We ran DFT-r2SCAN on tetragonal BiInPt2Hf2 (space group I-42d, No. 122) and found that its rms displacement of Hf along c at 298 K is 0.065 Å, its Hf RMS displacement ⊥ c at 298 K is 0.065 Å, its rms displacement of Pt along c at 298 K is 0.067 Å, its Pt RMS displacement ⊥ c at 298 K is 0.067 Å, its rms displacement of In along c at 298 K is 0.070 Å and its In RMS displacement ⊥ c at 298 K is 0.072 Å.

We ran DFT-r2SCAN on rhombohedral GaInO2 (space group R-3m, No. 166) and found that its rms displacement of In along c at 298 K is 0.073 Å, its In RMS displacement ⊥ c at 298 K is 0.085 Å, its rms displacement of Ga along c at 298 K is 0.069 Å, its Ga RMS displacement ⊥ c at 298 K is 0.059 Å, its rms displacement of O along c at 298 K is 0.066 Å and its O RMS displacement ⊥ c at 298 K is 0.069 Å.

We ran DFT-r2SCAN on GdPS4 (space group I41/acd) and found that its rms displacement of Gd along c at 298 K is 0.092 Å, its Gd RMS displacement ⊥ c at 298 K is 0.102 Å, its rms displacement of P along c at 298 K is 0.086 Å, its P RMS displacement ⊥ c at 298 K is 0.097 Å, its rms displacement of S along c at 298 K is 0.108 Å and its S RMS displacement ⊥ c at 298 K is 0.114 Å.

When trigonal Be2MgAs2 (space group P-3m1, No. 164) is calculated with DFT-r2SCAN, the rms displacement of Mg along c at 298 K is 0.105 Å, the Mg RMS displacement ⊥ c at 298 K is 0.110 Å, the rms displacement of Be along c at 298 K is 0.106 Å, the Be RMS displacement ⊥ c at 298 K is 0.096 Å, the rms displacement of As along c at 298 K is 0.081 Å and the As RMS displacement ⊥ c at 298 K is 0.079 Å.

When Ba2HfSe2S2 (space group I4/mmm) is calculated with r2SCAN+rVV10, the rms displacement of Ba along c at 298 K is 0.095 Å, the Ba RMS displacement ⊥ c at 298 K is 0.115 Å, the rms displacement of Hf along c at 298 K is 0.100 Å, the Hf RMS displacement ⊥ c at 298 K is 0.073 Å, the rms displacement of Se along c at 298 K is 0.082 Å and the Se RMS displacement ⊥ c at 298 K is 0.124 Å.

When post-aragonite barium carbonate is calculated with DFT-r2SCAN, the rms displacement of O along the a axis at 298 K is 0.160 Å, the O rms displacement from equilibrium along b, ⟨u_b²⟩^(1/2), at 298 K is 0.101 Å and the rms displacement of O along c at 298 K is 0.094 Å.

When tetragonal PtAc2RaO5 (space group P4/mbm, No. 127) is calculated with DFT-r2SCAN, the rms displacement of Ra along c at 298 K is 0.094 Å, the Ra RMS displacement ⊥ c at 298 K is 0.108 Å, the rms displacement of Pt along c at 298 K is 0.057 Å, the Pt RMS displacement ⊥ c at 298 K is 0.068 Å, the rms displacement of Ac along c at 298 K is 0.078 Å and the Ac RMS displacement ⊥ c at 298 K is 0.067 Å.

We ran DFT-r2SCAN on monoclinic TaScCa2O6 (space group P21/m, No. 11) and found that its rms displacement of Ca along the a axis at 298 K is 0.083 Å, its Ca rms displacement from equilibrium along b, ⟨u_b²⟩^(1/2), at 298 K is 0.089 Å, its rms displacement of Ca along c at 298 K is 0.080 Å, its rms displacement of Sc along the a axis at 298 K is 0.064 Å, its Sc rms displacement from equilibrium along b, ⟨u_b²⟩^(1/2), at 298 K is 0.060 Å and its rms displacement of Sc along c at 298 K is 0.064 Å.